Cd2STe [I4_1/amd] was studied in LAK, where its calculated Eg equals 0.00 eV.
PdSnSeS2 [C2/m] was studied in r²SCAN+rVV10, where its CBM effective mass equals 0.35 m_0.